compound, method, remark, interface separation energy [J/m^2]
Mo5Si3 (101) grown on Ba3P2O8 (0001), r²SCAN+rVV10, this method failed a lab check: work of separation, 0.76